Calculated properties

* ThCo2B6 (Immm): r²SCAN cell volume per atom 9.2 Å³ per atom
* NiV2B6 (#191): r²SCAN density ρ 5.34 g/cm^3, ΔE vs. competing phases 153 meV/atom, atomization energy per atom 6.10 eV atom⁻¹, D(E_F) 0.47 per eV per atom
* NiTaB (#62): r²SCAN density ρ 12.79 g/cm^3, ΔE vs. competing phases -29 meV/atom, atomization energy per atom 6.94 eV atom⁻¹, D(E_F) 0.08 per eV per atom
* Cr2CCl2 (#164): r2SCAN+U calculated energy band gap 1.60 eV
* La2OCl4 (#11), no spin: r2SCAN+rVV10 cell volume per atom 22.2 Å³ per atom
* Fe3LaCa2O8 (#166): r2SCAN+U largest atom-resolved magnetic moment 4.01 Bohr magnetons, spontaneous magnetization 0.00 T, FM stabilisation energy against the most favourable competing order -11 meV per magnetic atom
* Fe4BeP (I422): PBE ΔH_f -0.31 eV atom⁻¹
* RuNaO3 (#227): r²SCAN ΔH_f -1.33 eV atom⁻¹
* Ac2O2Te (#139): an optimally tuned hybrid with spin-orbit coupling calculated energy band gap 3.19 eV
* RbFeF4 (Pbcm): r2SCAN+U ΔH_f -2.84 eV atom⁻¹
* TaHgS2 (#187): r²SCAN ΔH_f -0.89 eV atom⁻¹
* CoCrB2O6 (#148): r2SCAN+U density ρ 4.58 g/cm^3
* AgScSe2 (R-3m): r²SCAN calculated lowest direct bandgap 1.78 eV
* La5Sn3 (I4/mcm): PBE largest atom-resolved magnetic moment 0.09 Bohr magnetons, spontaneous magnetization 0.05 T, abs((N_↑ − N_↓)/(N_↑ + N_↓)) at E_F 24 %, FM stabilisation energy against the most favourable competing order 3 meV per magnetic atom
* MoCoF6 (#148): r2SCAN+U cell volume per atom 13.3 Å³ per atom
* Ga4CsAs3Se2 (#115): r²SCAN net spin moment 0.00 μB per atom
* PdICl (R-3): HSE06 calculated lowest direct bandgap 1.73 eV
* InRbH4 (#88): r²SCAN calculated energy band gap 4.55 eV
* YThMo2N6 (Imm2): r²SCAN cell volume per atom 12.1 Å³ per atom
* TiCrCs2N4 (#216): r2SCAN+rVV10 cell volume per atom 18.2 Å³ per atom
* CrLiCl4 (#13): PBE density ρ 2.53 g/cm^3, ΔE vs. competing phases 64 meV/atom, atomization energy per atom 3.26 eV atom⁻¹
* Ag3PrTl2Te4 (#62): r2SCAN+rVV10 cell volume per atom 29.3 Å³ per atom
* GaLiNa2 (#225): r²SCAN cell volume per atom 24.1 Å³ per atom
* La3CaC (#166): r2SCAN+rVV10 density ρ 4.91 g/cm^3, atomization energy per atom 4.63 eV atom⁻¹